Calculated properties

| Formula | Space group | System | Method | Remark | Conduction band minimum below the vacuum level [eV] | observed |
|---|---|---|---|---|---|---|
| (0001)-oriented AgLaTeS surface | #166 | Ag-terminated, with Te beneath, from the bulk band edges | r2SCAN+rVV10 | - | 3.55 | - |
| strontium ruthenium oxide Sr2RuO5 | #62 | (001)-oriented surface, Sr-terminated, with O beneath, from the bulk band edges | HSE06 hybrid DFT | - | 2.89 | - |
| barium thulium sulfide BaTm2S4 | #62 | (101)-oriented surface, S-terminated, with S, Tm, S and S beneath, from the bulk band edges | HSE06 hybrid DFT | 4f levels left out | 4.17 | - |
| bismuth scandium oxide BiScO4 | #13 | (001)-oriented surface, terminated by half a layer of O, with half a layer of O and BiSc beneath, from the bulk band edges | HSE06 hybrid DFT | - | 5.75 | - |
| BaSiO3 | C2/c | (10-1) surface, ending in O over Ba, from the bulk band edges | HSE06 hybrid DFT | - | 1.13 | - |
| (11-1)-oriented AlCuTeS surface | #9 | Te-terminated, with Al, Te and Al beneath, from the bulk band edges | r2SCAN meta-GGA | - | 3.48 | - |
| (100)-oriented dibarium trisilicate surface | #14 | O-terminated, with Ba beneath, from the bulk band edges | r2SCAN meta-GGA | - | 1.17 | - |
| barium neodymium cobalt sulfide BaNd2CoS5 | #140 | (001)-oriented surface, terminated by half a layer of S, with BaCo beneath, from the bulk band edges | r2SCAN meta-GGA | 4f levels left out | 4.98 | - |
| Gd(NO3)(OH)2 | P21 | (001) surface, ending in O (out of NO2) over NO (out of NO2) and O, from the bulk band edges | r2SCAN+rVV10 | - | 4.84 | - |
| scheelite-type SrMoO4 | I41/a | (101) surface, ending in O over O, Mo and O, from the bulk band edges | HSE06 hybrid DFT | - | 4.72 | - |
| (01-120)-oriented Ga4CdSb4Se surface | #160 | CdGa4Sb4-terminated, with Se beneath, from the bulk band edges | HSE06 hybrid DFT | - | 4.06 | - |
| YScO3 | Ibca | (101) surface, ending in ScO2 over O, from the bulk band edges | r2SCAN meta-GGA | - | 0.69 | - |
| (11-1)-oriented nickel metavanadate surface | #15 | O-terminated, with V beneath, from the bulk band edges | HSE06 hybrid DFT | - | 5.43 | - |
| L-SbOF | Pnma | (101) surface, ending in F over Sb, from the bulk band edges | HSE06 hybrid DFT | - | 1.83 | - |
| MgAl2S4 | Pnma | (110) surface, ending in AlS4 over Mg, from the bulk band edges | HSE06 hybrid DFT | - | 3.81 | - |
| silver gallium aluminum sulfide Ag2GaAlS4 | #82 | (110)-oriented surface, S-terminated, with AgGa beneath, from the bulk band edges | HSE06 hybrid DFT | - | 4.00 | - |
| Ge2SeS | P21/m | (001) surface, ending in Ge over Se, from the bulk band edges | HSE06 hybrid DFT | - | 3.48 | - |
| (110)-oriented BiSr4PO surface | #107 | terminated by half a layer of Sr, with Sr2BiPO beneath, from the bulk band edges | r2SCAN+rVV10 | - | 1.06 | - |
| 8H-SiC | P63mc | (10-10) surface, ending in half a plane of Si2C2 over Si3C3, from the bulk band edges | r2SCAN meta-GGA | - | 3.93 | SiC (4H, P63mc): electron affinity 3.5 eV (300 K) |
| SrCo2(AsO4)2 | P-1 | (001) surface, ending in Sr over 2 O, from the bulk band edges | r2SCAN+U | - | 1.77 | - |
| barium palladium sulfide BaPd2S4 | #11 | (001)-oriented surface, terminated by half a layer of Ba2S2, with S beneath, from the bulk band edges | r2SCAN meta-GGA | - | 2.32 | - |
| yttrium magnesium indium telluride YMgInTe3 | #63 | (130)-oriented surface, Mg-terminated, with In beneath, from the bulk band edges | r2SCAN+rVV10 | - | 3.24 | - |
| BaZnF4 | Cmc21 | (110) surface, ending in F over Zn, from the bulk band edges | r2SCAN meta-GGA | - | 2.08 | - |
| (0001)-oriented 2H-molybdenum disulfide surface | #194 | S-terminated, with Mo beneath, from the bulk band edges | r2SCAN+rVV10 | - | 4.47 | MoS2 (P63/mmc): electron affinity 4 eV |